Relaxed structures from a DFT study of Sb on As's site at the Ga core of the 30° Shockley partial in GaAs (F-43m)

They can include metastable forms and reference structures, such as a clean host or a free molecule. Learned potentials proposed many of the starting structures, and made any amorphous part.

The defect in the dipole's cell (As287Ga288Sb, charge +1), relaxed in r2SCAN:
576
Lattice="21.4436 -19.6645 0.9696 20.3312 19.6645 -0.8532 0 0 16.0337" pbc="T T T"
As 12.494 9.402 -0.36
Ga 28.721 10.224 -0.287
As 17.193 6.133 -0.184
As 24.149 6.123 -0.153
Ga 19.513 6.941 -0.152
Ga 26.454 6.939 -0.206
As 19.487 9.396 -0.166
As 26.424 9.39 -0.211
Ga 14.828 10.211 -0.233
Ga 21.803 10.208 -0.16
As 14.86 12.673 -0.206
Ga 24.114 13.479 -0.153
As 21.91 2.852 -0.072
Ga 17.258 3.681 -0.118
Ga 24.216 3.671 -0.098
As 21.805 12.664 -0.125
Ga 17.19 13.489 -0.133
As 24.139 15.934 -0.077
Ga 22.022 0.4 0.045
As 17.26 15.947 -0.045
Ga 19.588 16.779 -0.021
As 12.966 -0.457 0.141
Ga 15.211 0.413 0.053
Ga 26.854 -2.854 0.234
Ga 12.985 -2.918 0.287
Sb 31.652 -3.569 0.368
Ga 10.729 -6.306 0.47
Ga 31.624 -6.19 0.497
As 10.756 -3.896 0.475
As 8.391 -7.007 0.594
Ga 6.101 -2.899 0.718
Ga 34.128 -2.768 0.885
As 6.142 -0.425 0.858
Ga 3.905 0.445 0.967
As 41.23 -0.422 1.101
Ga 38.94 0.415 1.165
As 4.22 2.887 1.203
As 34.199 -0.336 1.299
Ga 6.581 3.688 1.267
As 6.635 6.144 1.369
Ga 34.491 3.748 1.508
As 34.527 6.19 1.54
Ga 8.981 6.927 1.558
Ga 11.334 10.232 1.63
As 11.426 2.81 1.683
As 32.193 2.989 1.678
As 13.688 6.128 1.722
Ga 29.907 6.996 1.673
As 29.89 9.435 1.694
As 9.581 -0.622 1.764
Ga 13.742 3.673 1.798
As 27.619 6.138 1.79
Ga 16.015 6.944 1.805
As 16 9.401 1.784
As 22.959 9.39 1.84
Ga 18.324 10.213 1.836
Ga 25.268 10.203 1.802
As 25.261 12.655 1.832
As 18.43 2.857 1.91
As 25.38 2.857 1.91
Ga 20.742 3.671 1.92
Ga 27.676 3.683 1.851
As 20.677 6.124 1.86
Ga 22.989 6.937 1.851
As 18.341 12.671 1.873
Ga 20.66 13.488 1.891
As 23.215 -0.418 2.048
As 30.028 -0.381 1.972
Ga 25.515 0.404 2.011
As 20.715 15.945 1.977
Ga 23.029 16.777 1.956
As 16.274 -0.416 2.113
Ga 11.764 0.397 2.075
Ga 18.572 0.408 2.069
As 18.731 -16.786 2.211
Ga 21.042 -15.955 2.175
As 21.038 -3.684 2.19
Ga 16.406 -2.869 2.217
Ga 23.35 -2.87 2.191
As 21.107 -13.5 2.253
Ga 16.499 -12.668 2.314
Ga 23.427 -12.682 2.262
As 16.502 -10.218 2.337
As 23.448 -10.226 2.291
Ga 18.811 -9.405 2.292
Ga 25.773 -9.414 2.334
As 18.788 -6.952 2.275
As 25.766 -6.956 2.307
Ga 21.1 -6.138 2.258
As 14.114 -3.704 2.306
As 28.018 -3.678 2.3
Ga 14.154 -6.158 2.353
Ga 28.094 -6.137 2.381
Ga 9.555 -3.01 2.406
Ga 30.308 -2.783 2.417
Ga 32.175 0.647 2.388
As 30.448 -10.263 2.485
Ga 11.875 -9.441 2.468
As 11.86 -6.998 2.495
As 32.801 -6.964 2.553
Ga 7.233 -6.201 2.613
As 7.25 -3.756 2.667
Ga 7.495 0.416 2.746
Ga 35.139 -6.157 2.756
As 35.227 -3.697 2.873
Ga 37.571 -2.89 2.951
As 2.836 -0.423 2.975
Ga 0.553 0.424 3.038
As 37.802 -0.433 3.155
Ga 35.525 0.388 3.264
As 7.795 2.829 3.259
As 35.624 2.87 3.469
Ga 10.169 3.586 3.61
As 10.163 6.07 3.595
Ga 33.379 6.991 3.563
Ga 31.085 3.848 3.691
As 31.051 6.262 3.681
Ga 12.494 6.921 3.704
As 12.499 9.392 3.658
Ga 28.735 10.224 3.718
As 14.925 2.853 3.845
As 17.188 6.126 3.825
Ga 26.461 6.951 3.799
As 19.488 9.395 3.842
As 26.43 9.402 3.795
Ga 14.827 10.216 3.778
Ga 21.805 10.21 3.848
As 14.848 12.681 3.808
As 21.914 2.855 3.933
As 28.834 2.88 3.85
Ga 17.25 3.671 3.894
Ga 24.217 3.672 3.909
As 24.156 6.126 3.853
Ga 19.509 6.939 3.857
As 21.817 12.668 3.882
Ga 17.181 13.486 3.881
Ga 24.13 13.489 3.854
As 24.184 15.948 3.928
Ga 22.056 0.403 4.042
Ga 28.903 0.407 3.992
As 17.252 15.943 3.985
Ga 19.574 16.776 3.997
As 19.762 -0.417 4.063
As 26.623 -0.418 4.06
Ga 15.053 0.409 4.087
As 22.185 -16.78 4.174
Ga 17.584 -15.956 4.233
Ga 24.514 -15.949 4.184
As 17.574 -3.69 4.217
As 24.512 -3.69 4.226
Ga 19.874 -2.869 4.185
As 12.729 -0.436 4.197
As 17.642 -13.499 4.303
As 24.584 -13.495 4.27
Ga 19.952 -12.679 4.266
Ga 26.917 -12.683 4.332
As 19.965 -10.224 4.294
Ga 22.282 -9.409 4.291
As 15.326 -6.963 4.341
As 22.263 -6.954 4.272
Ga 17.63 -6.142 4.28
Ga 24.584 -6.144 4.296
Ga 12.938 -2.885 4.299
Ga 26.823 -2.865 4.264
As 13.049 -10.239 4.44
As 26.95 -10.221 4.352
Ga 15.349 -9.412 4.353
As 29.297 -6.933 4.41
As 31.657 -3.58 4.425
Ga 29.285 -9.408 4.46
Ga 10.67 -6.142 4.487
Ga 31.627 -6.068 4.503
As 10.635 -3.662 4.498
As 8.383 -6.992 4.602
Ga 6.171 -2.9 4.72
As 6.418 -0.437 4.817
Ga 34.043 -2.837 4.861
Ga 4.093 0.42 4.938
Ga 32.256 0.648 4.871
As 41.161 -0.423 5.132
Ga 38.874 0.418 5.21
As 4.25 2.876 5.202
As 34.386 -0.425 5.283
Ga 6.597 3.68 5.259
As 6.647 6.141 5.365
Ga 34.511 3.757 5.49
As 34.535 6.196 5.549
As 32.228 2.975 5.641
Ga 8.987 6.931 5.559
Ga 11.329 10.254 5.626
As 11.384 2.785 5.714
As 13.678 6.108 5.737
Ga 29.902 7.006 5.711
As 29.888 9.443 5.714
Ga 13.722 3.646 5.817
Ga 27.664 3.696 5.835
As 27.612 6.148 5.801
Ga 16.008 6.934 5.814
As 15.998 9.394 5.791
As 22.958 9.388 5.847
Ga 18.324 10.206 5.844
Ga 25.267 10.2 5.811
As 25.256 12.649 5.846
As 30.239 -0.349 5.949
As 18.435 2.857 5.915
As 25.371 2.859 5.921
Ga 20.746 3.672 5.926
As 20.679 6.124 5.866
Ga 22.991 6.936 5.856
As 18.344 12.664 5.879
Ga 20.663 13.486 5.894
Ga 18.589 0.408 6.04
Ga 25.476 0.405 6.048
As 20.726 15.944 5.977
Ga 23.039 16.783 5.95
As 16.299 -0.422 6.059
As 23.186 -0.42 6.076
As 18.72 -16.783 6.225
Ga 21.035 -15.952 6.188
As 21.029 -3.686 6.207
Ga 16.407 -2.874 6.209
Ga 23.338 -2.871 6.209
As 21.103 -13.497 6.264
Ga 16.504 -12.664 6.321
Ga 23.423 -12.673 6.272
As 23.451 -10.218 6.299
Ga 18.812 -9.404 6.304
Ga 25.777 -9.404 6.344
As 18.785 -6.951 6.289
As 25.774 -6.945 6.315
Ga 14.159 -6.162 6.346
Ga 21.097 -6.139 6.271
As 14.115 -3.71 6.284
As 28.07 -3.656 6.289
Ga 30.399 -2.784 6.335
Ga 11.623 0.384 6.271
As 16.503 -10.215 6.35
Ga 11.875 -9.444 6.442
As 11.863 -7.003 6.436
Ga 28.102 -6.118 6.385
As 30.451 -10.258 6.49
As 32.79 -6.934 6.546
Ga 7.227 -6.213 6.632
Ga 9.523 -3.008 6.623
As 7.226 -3.773 6.713
Ga 35.129 -6.148 6.777
As 35.178 -3.687 6.884
As 2.876 -0.415 6.915
Ga 7.352 0.439 6.946
Ga 37.529 -2.877 6.959
Ga 0.587 0.424 6.995
As 37.71 -0.416 7.207
As 9.515 -0.615 7.254
Ga 35.413 0.444 7.346
As 7.758 2.857 7.287
As 35.601 2.902 7.486
Ga 10.148 3.605 7.631
As 10.154 6.084 7.605
Ga 33.37 6.996 7.571
Ga 31.084 3.73 7.676
As 31.068 6.182 7.679
Ga 12.488 6.932 7.708
As 12.494 9.406 7.656
Ga 28.721 10.225 7.73
As 28.81 2.89 7.84
As 17.195 6.132 7.833
Ga 26.451 6.945 7.811
As 26.423 9.394 7.806
Ga 14.828 10.215 7.783
As 14.855 12.677 7.812
Ga 28.996 0.444 7.911
As 14.948 2.848 7.851
As 21.908 2.854 7.945
Ga 17.259 3.681 7.899
Ga 24.212 3.673 7.919
As 24.147 6.125 7.864
Ga 19.514 6.941 7.864
As 19.489 9.394 7.851
Ga 21.805 10.207 7.857
As 21.807 12.662 7.892
Ga 17.187 13.488 7.883
Ga 24.116 13.478 7.864
As 24.144 15.933 7.939
As 26.695 -0.407 8.031
As 17.255 15.945 7.972
Ga 19.586 16.779 7.995
As 19.717 -0.415 8.081
Ga 15.212 0.41 8.069
Ga 22.018 0.401 8.061
As 22.195 -16.78 8.174
Ga 17.579 -15.956 8.248
Ga 24.523 -15.951 8.181
As 17.553 -3.686 8.228
As 24.534 -3.682 8.225
Ga 19.856 -2.867 8.195
As 12.966 -0.457 8.158
As 17.639 -13.499 8.314
As 24.589 -13.497 8.269
Ga 19.95 -12.68 8.277
Ga 26.923 -12.692 8.334
As 19.969 -10.224 8.303
Ga 22.285 -9.407 8.301
As 22.27 -6.952 8.28
Ga 17.617 -6.14 8.291
Ga 24.59 -6.137 8.302
Ga 12.985 -2.918 8.304
Ga 26.855 -2.857 8.252
As 13.027 -10.219 8.449
As 26.952 -10.228 8.358
Ga 15.336 -9.411 8.362
As 15.31 -6.959 8.353
As 29.294 -6.935 8.417
As 31.645 -3.586 8.407
Ga 29.284 -9.409 8.467
Ga 10.729 -6.305 8.486
Ga 31.623 -6.069 8.512
As 10.756 -3.896 8.492
As 8.391 -7.006 8.611
Ga 6.105 -2.899 8.734
Ga 34 -2.809 8.882
As 6.143 -0.425 8.875
Ga 3.907 0.446 8.983
As 41.227 -0.421 9.118
Ga 38.936 0.413 9.183
As 4.221 2.888 9.22
As 34.164 -0.367 9.305
Ga 6.583 3.691 9.283
As 6.637 6.147 9.386
Ga 34.489 3.749 9.524
As 34.526 6.19 9.556
Ga 8.982 6.931 9.574
Ga 11.329 10.252 9.634
As 11.426 2.809 9.699
As 32.19 2.995 9.692
As 13.691 6.124 9.734
Ga 29.906 6.998 9.689
As 29.89 9.437 9.711
As 9.582 -0.622 9.781
Ga 13.743 3.67 9.813
As 27.617 6.143 9.805
Ga 16.016 6.944 9.821
As 16.001 9.402 9.8
Ga 25.268 10.204 9.82
As 18.43 2.857 9.927
As 25.377 2.859 9.925
Ga 20.742 3.672 9.937
Ga 27.672 3.689 9.862
As 20.677 6.124 9.878
Ga 22.989 6.937 9.869
As 22.959 9.391 9.858
Ga 18.326 10.212 9.852
As 18.342 12.669 9.888
As 25.262 12.655 9.85
Ga 20.661 13.487 9.906
As 30.038 -0.405 9.966
Ga 25.511 0.405 10.021
As 20.72 15.944 9.988
Ga 23.033 16.777 9.97
As 16.274 -0.416 10.131
As 23.211 -0.418 10.062
Ga 11.764 0.396 10.091
Ga 18.571 0.408 10.086
As 18.731 -16.787 10.228
Ga 21.042 -15.955 10.192
As 21.033 -3.685 10.205
Ga 16.405 -2.869 10.235
Ga 23.342 -2.87 10.203
As 21.107 -13.5 10.27
Ga 16.498 -12.668 10.331
Ga 23.427 -12.682 10.279
As 23.45 -10.225 10.307
Ga 18.81 -9.405 10.309
Ga 25.775 -9.412 10.35
As 18.787 -6.952 10.291
As 25.765 -6.955 10.323
Ga 21.099 -6.138 10.274
As 14.113 -3.704 10.324
As 28.046 -3.676 10.297
Ga 30.37 -2.821 10.32
As 16.501 -10.218 10.354
Ga 14.154 -6.158 10.37
Ga 28.091 -6.132 10.393
Ga 9.556 -3.01 10.424
Ga 32.167 0.655 10.393
As 30.449 -10.258 10.5
Ga 11.874 -9.44 10.485
As 11.86 -6.997 10.512
As 32.793 -6.935 10.553
Ga 7.233 -6.201 10.63
As 7.252 -3.756 10.685
Ga 35.134 -6.15 10.775
Ga 7.496 0.416 10.763
As 35.192 -3.691 10.867
Ga 37.548 -2.889 10.953
As 2.837 -0.423 10.991
Ga 0.553 0.424 11.053
As 37.789 -0.435 11.169
Ga 35.503 0.366 11.274
As 7.796 2.829 11.275
As 35.616 2.856 11.481
Ga 10.169 3.586 11.625
As 10.163 6.07 11.61
Ga 33.378 6.992 11.579
Ga 31.082 3.849 11.705
As 31.049 6.263 11.697
Ga 12.495 6.92 11.711
As 12.5 9.39 11.656
Ga 28.735 10.224 11.736
As 17.188 6.126 11.842
Ga 26.462 6.95 11.817
As 26.43 9.401 11.813
Ga 14.827 10.218 11.791
As 14.848 12.682 11.822
As 14.925 2.853 11.862
As 28.833 2.877 11.851
Ga 17.25 3.671 11.911
Ga 24.217 3.672 11.925
As 24.156 6.126 11.87
Ga 19.509 6.939 11.874
As 19.488 9.395 11.859
Ga 21.805 10.211 11.865
As 21.817 12.669 11.899
Ga 17.181 13.486 11.894
Ga 24.13 13.489 11.871
As 24.184 15.948 11.944
Ga 28.896 0.404 11.976
As 21.914 2.855 11.95
As 17.255 15.944 11.98
Ga 19.576 16.776 12.003
As 19.762 -0.417 12.08
As 26.617 -0.419 12.066
Ga 15.054 0.409 12.104
Ga 22.056 0.403 12.058
As 22.186 -16.78 12.19
Ga 17.577 -15.962 12.248
Ga 24.514 -15.949 12.2
As 17.574 -3.69 12.235
As 24.511 -3.692 12.229
Ga 19.874 -2.869 12.202
As 12.73 -0.436 12.214
As 17.639 -13.503 12.319
As 24.584 -13.495 12.286
Ga 19.949 -12.682 12.282
Ga 26.917 -12.683 12.349
As 19.964 -10.226 12.31
Ga 22.28 -9.41 12.307
As 22.263 -6.956 12.288
Ga 17.63 -6.142 12.297
Ga 24.583 -6.145 12.311
Ga 12.938 -2.885 12.317
Ga 26.822 -2.866 12.255
As 26.95 -10.222 12.368
Ga 15.348 -9.411 12.369
As 15.326 -6.963 12.358
As 29.297 -6.935 12.422
As 31.657 -3.58 12.379
As 13.049 -10.238 12.456
Ga 29.286 -9.409 12.478
Ga 10.67 -6.141 12.504
Ga 31.625 -6.067 12.517
As 10.635 -3.662 12.516
As 8.383 -6.993 12.62
Ga 6.172 -2.901 12.736
As 6.418 -0.437 12.833
Ga 34.041 -2.84 12.878
Ga 32.25 0.654 12.875
Ga 4.093 0.419 12.954
As 41.158 -0.423 13.145
Ga 38.87 0.418 13.222
As 4.249 2.875 13.218
As 34.373 -0.427 13.306
Ga 6.597 3.678 13.276
As 6.646 6.138 13.382
Ga 34.509 3.757 13.5
As 34.534 6.196 13.564
Ga 8.986 6.927 13.574
Ga 11.337 10.232 13.629
As 11.383 2.785 13.731
As 32.226 2.977 13.656
Ga 29.902 7.004 13.728
As 29.888 9.441 13.731
Ga 13.721 3.648 13.832
Ga 27.668 3.686 13.847
As 13.676 6.11 13.75
As 27.614 6.141 13.816
Ga 16.007 6.935 13.83
As 15.996 9.394 13.806
Ga 25.267 10.199 13.829
As 30.215 -0.317 13.938
As 18.435 2.857 13.933
As 25.373 2.857 13.936
Ga 20.746 3.671 13.944
As 20.679 6.124 13.884
Ga 22.991 6.935 13.874
As 22.958 9.388 13.865
Ga 18.322 10.208 13.86
As 25.256 12.649 13.864
As 18.343 12.666 13.894
Ga 20.663 13.487 13.91
As 20.722 15.945 13.989
Ga 23.037 16.782 13.965
As 16.299 -0.422 14.077
As 23.187 -0.421 14.091
Ga 18.59 0.408 14.058
Ga 25.477 0.403 14.06
As 18.718 -16.784 14.239
Ga 21.033 -15.952 14.203
As 21.034 -3.686 14.222
Ga 16.408 -2.874 14.227
Ga 23.345 -2.872 14.22
Ga 30.329 -2.742 14.223
As 21.102 -13.498 14.28
Ga 16.504 -12.664 14.337
Ga 23.421 -12.675 14.288
As 23.449 -10.22 14.315
Ga 18.812 -9.404 14.321
As 18.786 -6.951 14.306
As 25.773 -6.948 14.331
Ga 21.098 -6.139 14.287
As 14.116 -3.709 14.301
As 28.038 -3.661 14.283
Ga 11.623 0.385 14.288
As 16.503 -10.215 14.367
Ga 25.775 -9.408 14.36
Ga 14.159 -6.162 14.363
Ga 28.103 -6.126 14.396
As 30.451 -10.263 14.507
Ga 11.875 -9.444 14.46
As 11.863 -7.003 14.454
As 32.803 -6.965 14.546
Ga 7.227 -6.213 14.649
Ga 9.522 -3.008 14.641
As 7.225 -3.773 14.731
Ga 35.135 -6.148 14.796
As 35.216 -3.685 14.89
As 2.874 -0.415 14.93
Ga 37.556 -2.879 14.959
Ga 0.585 0.423 15.009
Ga 7.351 0.438 14.963
As 37.715 -0.417 15.221
As 9.514 -0.615 15.271
As 7.757 2.856 15.304
Ga 35.423 0.456 15.356
As 35.604 2.911 15.497
Ga 10.147 3.604 15.648
As 10.154 6.082 15.622
Ga 33.371 6.995 15.587
Ga 31.087 3.726 15.696
As 31.069 6.179 15.697
Ga 12.488 6.93 15.725
Ga 28.99 0.441 15.932
As 14.946 2.851 15.869
As 28.812 2.887 15.859
As 26.692 -0.407 16.049
As 19.72 -0.415 16.098
As 22.192 -16.783 16.189
Ga 24.52 -15.956 16.198
As 17.557 -3.685 16.245
As 24.536 -3.683 16.242
Ga 19.861 -2.867 16.212
Ga 17.582 -15.953 16.263
As 17.641 -13.497 16.33
As 24.584 -13.503 16.286
Ga 19.951 -12.679 16.293
As 19.97 -10.223 16.32
Ga 22.285 -9.407 16.318
As 22.271 -6.952 16.297
Ga 17.618 -6.139 16.308
Ga 24.592 -6.138 16.319
Ga 26.917 -12.702 16.35
As 26.941 -10.242 16.374
Ga 15.337 -9.411 16.379
As 15.311 -6.959 16.37
As 29.276 -6.966 16.434
As 13.028 -10.22 16.465
Ga 29.27 -9.432 16.484
